First-principles data

According to PBEsol, the point defect Ru_C in cubic diamond (carbon) (neutral charge state) (remark: from a small supercell, whose images affect the defect strongly) has a separation between the ruthenium atom and each of its 4 nearest carbon atoms of 1.81 Å and a stretching force constant between ruthenium and each of its 4 nearest carbon atoms of 31.0 eV/Å². At the PBEsol level, Ru on Si's site in 4H-SiC (P63mc) (4H polytype, hexagonal (h) Si site, neutral) (remark: from a small supercell, whose images affect the defect strongly) shows a separation between the ruthenium atom and each of its 3 nearest carbon atoms of 1.97 Å, a stretching force constant between ruthenium and each of its 3 nearest carbon atoms of 11.2 eV/Å², a separation between ruthenium and its 4th closest neighboring carbon atom of 2.00 Å and a k_stretch(Ru–C) for the 4th nearest C of 11.7 eV/Å².